At the HSE06-D3(BJ)//r²SCAN+rVV10 level, (cyclopentadienyl)tris(dimethylamido)hafnium adsorbed on a full inhibitor layer of trichloro(propyl)silane (bound by Si(nPr)Cl3 + H* → SiC3H7Cl2* + HCl; 2.6 per nm²), less one molecule per cell, on amorphous Si$_{3}$N$_{4}$ with surface densities of 4.3 NH$_{2}$ and 4.3 NH per nm² (1.16 nm² cell) (remark: not checked against measurements; one patch of a glass that a learned potential made; the slab has a lower form) shows a molecular ΔE$_{ads}$ (negative for binding) of -0.79 eV. According to rev-vdW-DF2//r²SCAN+rVV10, trichloro(cyclopentadienyl)hafnium adsorbed on a full inhibitor layer of acetic acid (bound by AcOH + OH* → C2H3O2* + H2O; 3.4 per nm²), less one molecule per cell, on amorphous SiO$_{2}$ with 4.1 OH per 100 Å² of surface (1.45 nm² cell) (remark: not checked against measurements; one patch of a glass that a learned potential made; the slab has a lower form) has a molecular ΔE$_{ads}$ (negative for binding) of -0.78 eV. At the HSE06-D3(BJ)//r²SCAN+rVV10 level, PCl3 adsorbed on amorphous Al2O3 with 7.2 OH per nm² (1.11 nm² cell) (remark: not checked against measurements; includes a surface proton's move; one patch of a glass that a learned potential made; the slab has a lower form) shows a molecular ΔE$_{ads}$ (negative for binding) of -0.90 eV. According to rev-vdW-DF2//r²SCAN+rVV10, H2 adsorbed on a full inhibitor layer of butylphosphonic acid (bound by BuPO3H2 → PC4H10O3* + ½ H2; 5.7 per nm²) on bare ruthenium(0001) (1.57 nm² cell) (remark: r2SCAN+rVV10 missed its lab check on layers' densities and losses; includes a rearrangement of the surface) has a molecular ΔE$_{ads}$ (negative for binding) of -0.24 eV. At the RPBE//r²SCAN+rVV10 level, (cyclopentadienyl)trimethoxohafnium adsorbed on bare Cu(111) (0.88 nm² cell) (remark: not checked against measurements) shows a molecular ΔE$_{ads}$ (negative for binding) of 1.28 eV. At the rev-vdW-DF2//r²SCAN+rVV10 level, methoxo(methyl)bis(methylcyclopentadienyl)hafnium adsorbed on a full inhibitor layer of bis(dimethylamino)dimethylsilane (bound by SiMe2(NMe2)2 → SiC4H12N* + C2H6N*; 1.3 per nm²) on bare tungsten(110) (1.48 nm² cell) (remark: not checked against measurements) shows a molecular ΔE$_{ads}$ (negative for binding) of -0.67 eV. At the RPBE//r²SCAN+rVV10 level, (cyclopentadienyl)trimethoxohafnium adsorbed on bare molybdenum(110) (1.12 nm² cell) (remark: not checked against measurements) shows a molecular ΔE$_{ads}$ (negative for binding) of -0.40 eV. At the rev-vdW-DF2//r²SCAN+rVV10 level, HfCl4 adsorbed on a full inhibitor layer of butylphosphonic acid (bound by BuPO3H2 + H* → PC4H10O3* + H2; 5.1 per nm²) on Si(100) (2×1) reconstructed surface with every dimer atom capped by one H (1.18 nm² cell) (remark: not checked against measurements) shows a molecular ΔE$_{ads}$ (negative for binding) of -0.37 eV. According to RPBE//r²SCAN+rVV10, trimethoxy(propyl)silane adsorbed on bare Pt(111) (1.07 nm² cell) (remark: not checked against measurements; its electronic state is in doubt) has a molecular ΔE$_{ads}$ (negative for binding) of 0.89 eV. At the rev-vdW-DF2//r²SCAN+rVV10 level, MoO2Cl2 adsorbed on a full inhibitor layer of butanethiol (bound by BuSH + OH* → C4H9S* + H2O; 2.7 per nm²) on amorphous TiO$_{2}$ with 4.1 OH per 100 Å² of surface (1.46 nm² cell) (remark: not checked against measurements; one patch of a glass that a learned potential made) shows a molecular ΔE$_{ads}$ (negative for binding) of -1.12 eV. At the optB88-vdW//r²SCAN+rVV10 level, H2O adsorbed on a full inhibitor layer of (dimethylamino)trimethylsilane (bound by SiMe3(NMe2) + H* → SiC3H9* + C2H7N; 2.5 per nm²) on amorphous HfO$_{2}$ with 6.7 OH per 100 Å² of surface (1.19 nm² cell) (remark: r2SCAN+rVV10 missed its lab check on layers' densities and losses; one patch of a glass that a learned potential made) shows a molecular ΔE$_{ads}$ (negative for binding) of -0.95 eV. According to rev-vdW-DF2//r²SCAN+rVV10, methylsilane adsorbed on clean Ge(100)-p(2×2) with buckled dimers (1.28 nm² cell) (remark: this method missed its lab check on desorption) has a molecular ΔE$_{ads}$ (negative for binding) of -0.41 eV. According to HSE06-D3(BJ)//r²SCAN+rVV10, H2 adsorbed on w-CoO(0001) with a bridging OH density of 5.7 × 10¹⁴ cm⁻² (Co native oxide model) (1.40 nm² cell) (remark: not checked against measurements) has a molecular ΔE$_{ads}$ (negative for binding) of -0.12 eV. According to ωB97M-V//r²SCAN+rVV10, (dimethylamino)trimethylsilane adsorbed on hydroxylated monoclinic ZrO2(-111), with 4.5 bridging OH per nm² (1.33 nm² cell) (remark: not checked against measurements; includes a rearrangement of the surface) has a molecular ΔE$_{ads}$ (negative for binding) of -1.22 eV. According to optB88-vdW//r²SCAN+rVV10, H2 adsorbed on disordered RuO$_{2}$ adlayer on Ru(0001) with surface OH coverage of 3.8 per nm² (model of native RuOx on Ru) (1.57 nm² cell) (remark: not checked against measurements; its electronic state is in doubt; one patch of a glass that a learned potential made) has a molecular ΔE$_{ads}$ (negative for binding) of -0.15 eV. According to r²SCAN+rVV10, bis(ethylcyclopentadienyl)ruthenium adsorbed on a full inhibitor layer of hexanethiol (bound by HexSH → C6H13S* + ½ H2; 5.6 per nm²), less one molecule per cell, on clean (100)-oriented TiN surface (1.78 nm² cell) (remark: not checked against measurements) has a molecular ΔE$_{ads}$ (negative for binding) of -0.71 eV.